Computed values

## CuBeO2 (P42/mmc)
r2SCANh results
maximum on-site magnetic moment: 0.68 μB
saturation magnetic polarisation J_s: 0.00 T
E(lowest non-FM order) − E(FM): -8 meV per magnetic atom

## Mo1 N4 V3 (#194)
r2SCAN results
compression modulus: 328 GPa

## Co1 Fe1 P2 (#11)
r2SCAN results
compression modulus: 215 GPa

## Ba3 N1 Te1 (#194)
r2SCAN+rVV10 results
compression modulus: 30 GPa

## La6 Ni6 P16 S1(411) slab (#217), spin polarization neglected
r2SCAN results
specific surface energy: 1.2 J m⁻²

## Ba6 Bi1 Ge1 Pt1 (#174)
r2SCAN results
theoretical density: 6.16 g/cm^3
signed distance to the hull of all other phases (positive above): 109 meV per atom
atomization energy per atom: 3.37 eV atom⁻¹
density of states at the Fermi level: 0.89 per eV per atom

## As1 Ba1 Sb1 (#11)
r2SCAN+rVV10 results
theoretical density: 5.74 g/cm^3
signed distance to the hull of all other phases (positive above): -11 meV per atom
atomization energy per atom: 3.64 eV atom⁻¹
density of states at the Fermi level: 0.32 per eV per atom

## In1 N2 Y1 (#166)
r2SCAN+rVV10 results
enthalpy of formation: -1.0 eV atom⁻¹

## Hg2 Mn1 Te3 (#44)
r2SCAN results
theoretical density: 6.84 g/cm^3
signed distance to the hull of all other phases (positive above): 11 meV per atom
atomization energy per atom: 2.15 eV atom⁻¹

## HgTiO3 (R-3)
r2SCAN+rVV10 results
computed lowest direct bandgap: 2.08 eV

## Be4 C5 N10 Zn1 (#82)
r2SCANh results
theoretical density: 2.51 g/cm^3
signed distance to the hull of all other phases (positive above): 48 meV per atom

## B1 Ga1 Ge2 O12 Si2 Tl2 (#80)
r2SCAN results
net spin moment: 0.0 Bohr magnetons per atom